Computed values

α-aluminum oxide, complex of Al-site C and Al-site Mg, charge +1, spin 1/2, about C1 symmetry, nucleus: Al with 6 O at 1.82 to 1.99 Å, 1.82 Å from the atom with the most spin by r2SCAN on HSE06 geometries (remark: the isotropic part lacks core polarization) => isotropic ²⁷Al hyperfine coupling a -26.1 MHz, axial ²⁷Al hyperfine coupling b (A∥ = a + 2b) 1.12 MHz
wurtzite aluminum nitride (space group P6_3mc, #186), complex of Al-site Ca and Al-site Zr, charge +1, spin 1/2, about C1 symmetry, nucleus: Al with 4 N at 1.85 to 1.90 Å, 1.9 Å from the atom with the most spin, the higher in isotropic coupling's size of 2 such by HSE06 hybrid DFT (remark: the isotropic part lacks core polarization) => isotropic ²⁷Al hyperfine coupling a -28.5 MHz, axial ²⁷Al hyperfine coupling b (A∥ = a + 2b) 0.83 MHz